Calculated properties

Task: estimate the r²SCAN result for the Pt_Ti defect in TiSi (Pnma, orthorhombic).
Answer: Bader charge of Pt -1.06 e, magnetic moment of Pt 0 μB, relaxation volume 0.2 Å³, shortest Pt-Si distance 2.48 Å and shortest Pt-Ti distance 3.14 Å

Task: estimate the r²SCAN (VASP) result for platinum on a gold site at a coherent twin boundary (CTB) on (111) in Au (Fm-3m, cubic).
Answer: Bader charge of Pt (on the site nearest the fault plane) -0.1 e, shortest Pt-Au distance (on the site nearest the fault plane) 2.896 Å, displacement of Pt off its site (on the site nearest the fault plane) 0.00 Å, Bader charge of Pt (far from the fault) -0.1 e, shortest Pt-Au distance (far from the fault) 2.895 Å and displacement of Pt off its site (far from the fault) 0.00 Å